First-principles data

compound, symmetry, case, functional, work function [eV], experimental value
WN(10-10) slab, "P63mc, hexagonal", 7.5 Å film, DFT-PBEsol, 4.4, WN (phase not stated): work function = 5 eV